We ran r2SCAN ΔSCF on r2SCAN+rVV10 geometries on a Cl atom (in Cl3Hf; bonded to Hf, and to Cu of the surface; one of 2 alike) of the adsorbed product of the step HfCl4 → HfCl3* + Cl* on bare (111) face of Cu2O (coverage 0.81 per nm²) (remark: its lab check passed, but had no case like this; another termination may be more stable; the surface is metastable, as it has a lower form; the product may have lower forms; less sure, as electrons probably drifted into a level that the hole pulls down) and found that its binding energy Eb of the chlorine 2p3/2 level with respect to the vacuum level of the surface without adsorbates (calibrated to one measured line) is 204.16 eV.

We ran PBEsol ΔSCF on r2SCAN+rVV10 geometries on a Cl atom (bonded to Ta, and to Al of the surface; one of 3 alike) of intact adsorbed TaCl5 on bare α-Al2O3(0001) (coverage 0.73 per nm²) (remark: its lab check passed, but had no case like this) and found that its binding energy Eb of the chlorine 2p3/2 level with respect to the vacuum level of the surface without adsorbates (calibrated to one measured line) is 204.76 eV.

When a Cl atom (in Cl2Si; bonded to Si, and to Ru of the surface) of reacted SiH2Cl2 (split into Cl2Si (on Ru) and 2 × H (on Ru)) on bare Ru(0001) (coverage 0.99 per nm²) is calculated with r2SCAN ΔSCF on r2SCAN+rVV10 geometries (remark: its lab check passed, but had no case like this; other products may be lower), the Cl 2p3/2 binding energy (referenced to the Fermi level, calibrated to one measured line) is 198.86 eV.

When a Cl atom (bonded to Hf, and to Zn of the surface) of intact adsorbed HfCl4 on bare amorphous InGaZnO4 (coverage 0.86 per nm²) is calculated with HSE06 ΔSCF on r2SCAN+rVV10 geometries (remark: its lab check passed, but had no case like this; one small patch, and a learned potential made the glass), the binding energy Eb of the chlorine 2p3/2 level with respect to the vacuum level of the surface without adsorbates (calibrated to one measured line) is 205.06 eV.